First-principles data

At the BEEF-vdW level, orthorhombic Ir3Rh [Cmmm] shows a density of states within about 0.2 eV of the Fermi level of 1.146 states/eV per atom and a mean Fermi velocity of 5.561 10⁵ m/s. According to SevenNet-l3i5 (machine-learned potential), tetragonal V2TiN [P4/nmm] (remark: without LO-TO splitting) has a top optical phonon of 737 cm-1. According to DFT (r2SCAN), Mg6SSe2Te3 [Pm] (-1.2% biaxial strain in the (100) plane) has a volume of 28.7 Å³/atom. At the GFN1-xTB (tight binding) level, tetragonal ordered Ga0.8Al0.2P [I-4] shows a lowest optical phonon at the zone centre (negative if imaginary) of 99.38 cm⁻¹. At the DFT (r2SCAN) level, D022 Ni3Mo shows a resistivity times mean free path, ρλ (along c) of 26.43 10⁻¹⁶ Ω m². At the hybrid DFT (HSE06) level, tetragonal NiRhMg4 [I422] shows a density of states within about 0.4 eV of the Fermi level of 0.328 states/eV per atom. At the TPSS level, rhombohedral AlZnPSe [R3m] shows a mean electron mass of 0.35 m_e. According to hybrid DFT (HSE06), rhombohedral TaYN2 [R-3m] has a bulk modulus of 260 GPa. According to DFT-LDA, zinc-blende magnesium telluride has a mean electronic relative permittivity of 5.652, a long-wavelength refractive index (mean over directions) of 2.377 and a birefringence (extraordinary less ordinary index) of 0.000. At the hybrid DFT (HSE06) level, Sr4HfPbO8 [P2/m] (+6.75% shear strain between [001] and [010]) shows a theoretical band gap of 3.38 eV. According to DFT (PBEsol), monoclinic MgSr5Se4S2 [C2/m] has a volume of 27.2 Å³/atom. According to DFT (r2SCAN), Cs3H2F [Immm] (-0.75% biaxial strain in the (001) plane) has a lattice constant a of 4.355 Å, a lattice constant b of 6.179 Å, a lattice constant c of 13.33 Å, a density of 3.885 g/cm³, a mean distance to the nearest neighbour of 3.058 Å and a shortest distance from Cs to its first shell of neighbours of 3.024 Å.